Calculated properties

We ran G0W0@ωB97X-D3(BJ)//ωB97X-D3(BJ) on gaseous TiCl3(hfac) (name: trichloro(hexafluoroacetylacetonato)titanium) (remark: not checked against measurements) and found that its binding energy of occupied level 25, counted from the highest, with levels of like energy grouped is 24.6 eV, its binding energy of occupied level 26, counted from the highest, with levels of like energy grouped is 24.9 eV, its binding energy of occupied level 27, counted from the highest, with levels of like energy grouped is 25.4 eV, its binding energy of occupied level 28, counted from the highest, with levels of like energy grouped is 26.6 eV, its binding energy of occupied level 29, counted from the highest, with levels of like energy grouped is 33.8 eV and its binding energy of occupied level 30, counted from the highest, with levels of like energy grouped is 38.9 eV.
When gaseous Ni(EtCp)H (name: (ethylcyclopentadienyl)hydridonickel) is calculated with G0W0@ωB97X-D3(BJ)//ωB97X-D3(BJ) (remark: not checked against measurements), the binding energy of occupied level 25, counted from the highest, with levels of like energy grouped is 14.0 eV, the binding energy of occupied level 26, counted from the highest, with levels of like energy grouped is 14.6 eV, the binding energy of occupied level 27, counted from the highest, with levels of like energy grouped is 14.7 eV, the binding energy of occupied level 28, counted from the highest, with levels of like energy grouped is 15.5 eV, the binding energy of occupied level 29, counted from the highest, with levels of like energy grouped is 17.0 eV and the binding energy of occupied level 30, counted from the highest, with levels of like energy grouped is 17.9 eV.
We ran G0W0@ωB97X-D3(BJ)//ωB97X-D3(BJ) on gaseous Ir(Me-amd)(cod) (name: (1,5-cyclooctadiene)(N,N'-dimethylacetamidinato)iridium) (remark: not checked against measurements) and found that its binding energy of occupied level 25, counted from the highest, with levels of like energy grouped is 21.7 eV, its binding energy of occupied level 26, counted from the highest, with levels of like energy grouped is 22.9 eV, its binding energy of occupied level 27, counted from the highest, with levels of like energy grouped is 23.8 eV, its binding energy of occupied level 28, counted from the highest, with levels of like energy grouped is 25.4 eV, its binding energy of occupied level 29, counted from the highest, with levels of like energy grouped is 26.4 eV and its binding energy of occupied level 30, counted from the highest, with levels of like energy grouped is 29.0 eV.
We ran G0W0@ωB97X-D3(BJ)//ωB97X-D3(BJ) on gaseous SiCl2(OtBu) (name: (tert-butoxo)dichlorosilicon) (remark: not checked against measurements) and found that its binding energy of occupied level 25, counted from the highest, with levels of like energy grouped is 25.5 eV, its binding energy of occupied level 26, counted from the highest, with levels of like energy grouped is 25.8 eV and its binding energy of occupied level 27, counted from the highest, with levels of like energy grouped is 31.5 eV.
We ran G0W0@ωB97X-D3(BJ)//ωB97X-D3(BJ) on gaseous Pt(OH)(dmap) (name: (1-dimethylamino-2-propoxo)(hydroxo)platinum) (remark: not checked against measurements) and found that its binding energy of occupied level 25, counted from the highest, with levels of like energy grouped is 28.9 eV, its binding energy of occupied level 26, counted from the highest, with levels of like energy grouped is 29.4 eV and its binding energy of occupied level 27, counted from the highest, with levels of like energy grouped is 30.2 eV.